Calculations on rhombohedral ordered Zr$_{0.5}$Ti$_{0.5}$N [R$\bar{3}$m] with DFT (LDA) yield a near-Fermi-level density of states (DOS, window half-width ≈ 0.2 eV) of 0.377 states/eV per atom.
Calculations on Sb substituting for Ta in a sheet of TaWSe4 (12.5% Sb) with DFT-PBE yield a thickness excluding van der Waals radii of 3.444 Å, an avg. dopant–NN distance (6 neighbors) of 2.741 Å and a relative variation of the area per atom of 1.137 %.